Simulation summary

formula & symmetry & theory & remark & LaLuO$_{3}$–YLuO$_{3}$ mixing energy (Pnma endmembers as reference) [meV atom⁻¹] \\
\hline
orthorhombic LaYLu$_{2}$O$_{6}$ & Pmn2$_{1}$, No. 31 & r²SCAN & doubtful: it includes the strain energy of another functional's geometry & 4.269 \\